First-principles data

Cd2OS in Cmc2_1, No. 36
functional: DFT-r2SCAN
spontaneous polarisation: 57.4 μC/cm²
switching barrier upper bound: 19.8 meV/atom
polar well depth upper bound: 18.4 meV/atom
ideal switching field upper bound: 9.3 MV/cm
non-polar reference's energy above the crystal: 18.4 meV/atom

IrSr3O6 in P1, No. 1
functional: DFT-r2SCAN
spontaneous polarisation: 8.0 μC/cm²
switching barrier upper bound: 13.1 meV/atom
polar well depth upper bound: 2.1 meV/atom
ideal switching field upper bound: 85.9 MV/cm
non-polar reference's energy above the crystal: 2.1 meV/atom

Ba2MoO5 in Pna21
functional: DFT-r2SCAN
spontaneous polarisation: 25.8 μC/cm²
switching barrier upper bound: 4.2 meV/atom
polar well depth upper bound: 4.2 meV/atom
ideal switching field upper bound: 2.6 MV/cm
non-polar reference's energy above the crystal: 4.2 meV/atom

In2Zn3Te6 in R3, No. 146
functional: r2SCAN+rVV10
spontaneous polarisation: 49.0 μC/cm²
switching barrier upper bound: 141 meV/atom
polar well depth upper bound: 141 meV/atom
ideal switching field upper bound: 33.8 MV/cm
non-polar reference's energy above the crystal: 141 meV/atom

ScMnF7 in P2_1, No. 4
functional: r2SCAN+U
spontaneous polarisation: 0.3 μC/cm²
switching barrier upper bound: 1.7 meV/atom
polar well depth upper bound: 1.7 meV/atom
non-polar reference's energy above the crystal: 1.7 meV/atom

orthorhombic InLiS2
functional: DFT-r2SCAN
spontaneous polarisation: 55.8 μC/cm²
switching barrier upper bound: 80.0 meV/atom
polar well depth upper bound: 80.0 meV/atom
ideal switching field upper bound: 24.4 MV/cm
non-polar reference's energy above the crystal: 80.0 meV/atom

double perovskite WFeLaNaO6
functional: r2SCAN+U
spontaneous polarisation: 10.3 μC/cm²
switching barrier upper bound: 4.3 meV/atom

Ni2MnGeO6 in R3
functional: r2SCAN+U
spontaneous polarisation: 89.0 μC/cm²
switching barrier upper bound: 194 meV/atom
polar well depth upper bound: 79.7 meV/atom
ideal switching field upper bound: 112 MV/cm
non-polar reference's energy above the crystal: 79.7 meV/atom

ordered Sr0.5Ca0.5SnO3 in Pmc2_1, No. 26
functional: DFT-r2SCAN
spontaneous polarisation: 4.0 μC/cm²
switching barrier upper bound: 15.6 meV/atom
polar well depth upper bound: 15.6 meV/atom
ideal switching field upper bound: 75.4 MV/cm
non-polar reference's energy above the crystal: 15.6 meV/atom

WMgSr2N4 in Pmmn, No. 59
functional: DFT-r2SCAN
spontaneous polarisation: 0.0 μC/cm²

MgO in P3m1
functional: DFT-r2SCAN
spontaneous polarisation: 81.2 μC/cm²
switching barrier upper bound: 213 meV/atom
polar well depth upper bound: -129 meV/atom
ideal switching field upper bound: 78.4 MV/cm
non-polar reference's energy above the crystal: -129 meV/atom

BaFe2O4 in Cmc21
functional: r2SCAN+U
spontaneous polarisation: 81.0 μC/cm²
switching barrier upper bound: 104 meV/atom
polar well depth upper bound: 104 meV/atom
ideal switching field upper bound: 50.2 MV/cm
non-polar reference's energy above the crystal: 104 meV/atom

Ag2ZnI4 in Pmn21
functional: r2SCAN+rVV10
spontaneous polarisation: 24.4 μC/cm²
switching barrier upper bound: 64.8 meV/atom
polar well depth upper bound: 64.8 meV/atom
ideal switching field upper bound: 28.1 MV/cm
non-polar reference's energy above the crystal: 64.8 meV/atom

Ti4GeP6O24 in R3, No. 146
functional: r2SCAN+U
spontaneous polarisation: 18.2 μC/cm²
switching barrier upper bound: 14.5 meV/atom
polar well depth upper bound: 14.5 meV/atom
ideal switching field upper bound: 15.3 MV/cm
non-polar reference's energy above the crystal: 14.5 meV/atom

ordered WSe0.5S1.5 in P-6m2, No. 187
functional: r2SCAN+rVV10
spontaneous polarisation: 0.0 μC/cm²

InBiSr2Se5 in Cmc2_1, No. 36
functional: r2SCAN+rVV10
spontaneous polarisation: 27.3 μC/cm²
switching barrier upper bound: 119 meV/atom
polar well depth upper bound: 119 meV/atom
ideal switching field upper bound: 63.8 MV/cm
non-polar reference's energy above the crystal: 119 meV/atom

SrC2O2N2 in R3c, No. 161
functional: DFT-r2SCAN
spontaneous polarisation: 5.2 μC/cm²
switching barrier upper bound: 26.3 meV/atom
polar well depth upper bound: 16.4 meV/atom
ideal switching field upper bound: 244 MV/cm
non-polar reference's energy above the crystal: 16.4 meV/atom

orthorhombic perovskite NbKO3
functional: DFT-r2SCAN
spontaneous polarisation: 47.3 μC/cm²
switching barrier upper bound: 9.2 meV/atom
polar well depth upper bound: 9.2 meV/atom
ideal switching field upper bound: 3.7 MV/cm
non-polar reference's energy above the crystal: 9.2 meV/atom
experimental value: spontaneous polarisation 41 μC/cm²

AuBrF6 in P2_1, No. 4
functional: r2SCAN+rVV10
spontaneous polarisation: 1.4 μC/cm²
switching barrier upper bound: 7.1 meV/atom
polar well depth upper bound: 7.1 meV/atom
non-polar reference's energy above the crystal: 7.1 meV/atom

SnAu2S3 in Cmc2_1, No. 36
functional: r2SCAN+rVV10
spontaneous polarisation: 29.2 μC/cm²
switching barrier upper bound: 52.2 meV/atom
polar well depth upper bound: 52.2 meV/atom
ideal switching field upper bound: 20.5 MV/cm
non-polar reference's energy above the crystal: 52.2 meV/atom

MoSeS in P-6m2, No. 187
functional: r2SCAN+rVV10
spontaneous polarisation: 0.0 μC/cm²

NaGdMgWO6 in P21
functional: DFT-r2SCAN
spontaneous polarisation: 18.4 μC/cm²
switching barrier upper bound: 22.8 meV/atom
polar well depth upper bound: 22.8 meV/atom
ideal switching field upper bound: 26.4 MV/cm
non-polar reference's energy above the crystal: 22.8 meV/atom

SnBi2CaO6 in R3, No. 146
functional: DFT-r2SCAN
spontaneous polarisation: 102 μC/cm²
switching barrier upper bound: 157 meV/atom
polar well depth upper bound: 2.7 meV/atom
ideal switching field upper bound: 61.6 MV/cm
non-polar reference's energy above the crystal: 2.7 meV/atom

BiMg2FeO6 in R3
functional: r2SCAN+U
spontaneous polarisation: 80.8 μC/cm²
switching barrier upper bound: 112 meV/atom
polar well depth upper bound: 47.7 meV/atom
ideal switching field upper bound: 69.1 MV/cm
non-polar reference's energy above the crystal: 47.7 meV/atom

FeZn2SbO6 in R3, No. 146
functional: r2SCAN+U
spontaneous polarisation: 56.9 μC/cm²
switching barrier upper bound: 17.0 meV/atom
polar well depth upper bound: 15.7 meV/atom
ideal switching field upper bound: 12.7 MV/cm
non-polar reference's energy above the crystal: 15.7 meV/atom

InHoBa2Se5 in Cmc2_1, No. 36
functional: r2SCAN+rVV10
remark: 4f levels left out
spontaneous polarisation: 27.8 μC/cm²
switching barrier upper bound: 153 meV/atom
polar well depth upper bound: 153 meV/atom
ideal switching field upper bound: 71.4 MV/cm
non-polar reference's energy above the crystal: 153 meV/atom

wurtzite CuI in P63mc
functional: r2SCAN+rVV10
spontaneous polarisation: 26.7 μC/cm²
switching barrier upper bound: 101 meV/atom
polar well depth upper bound: 101 meV/atom
ideal switching field upper bound: 33.9 MV/cm
non-polar reference's energy above the crystal: 101 meV/atom

orthorhombic Bi2SiO5 in Cmc2_1, No. 36
functional: DFT-r2SCAN
spontaneous polarisation: 33.4 μC/cm²
switching barrier upper bound: 4.1 meV/atom
polar well depth upper bound: 4.1 meV/atom
ideal switching field upper bound: 2.2 MV/cm
non-polar reference's energy above the crystal: 4.1 meV/atom

ε-VO5P in Cc, No. 9
functional: DFT-r2SCAN
spontaneous polarisation: 66.2 μC/cm²
switching barrier upper bound: 73.3 meV/atom
polar well depth upper bound: 73.3 meV/atom
ideal switching field upper bound: 27.7 MV/cm
non-polar reference's energy above the crystal: 73.3 meV/atom

Sc2AlVO6 in R3
functional: r2SCAN+U
spontaneous polarisation: 86.3 μC/cm²
switching barrier upper bound: 88.9 meV/atom

Zn7P10 in Fdd2, No. 43
functional: DFT-r2SCAN
spontaneous polarisation: 23.6 μC/cm²
switching barrier upper bound: 22.4 meV/atom
polar well depth upper bound: 22.4 meV/atom
ideal switching field upper bound: 14.9 MV/cm
non-polar reference's energy above the crystal: 22.4 meV/atom

NbTmSr2O6 in Imm2, No. 44
functional: DFT-r2SCAN
remark: 4f levels left out
spontaneous polarisation: 23.9 μC/cm²
switching barrier upper bound: 1.3 meV/atom
polar well depth upper bound: 1.3 meV/atom
ideal switching field upper bound: 1.0 MV/cm
non-polar reference's energy above the crystal: 1.3 meV/atom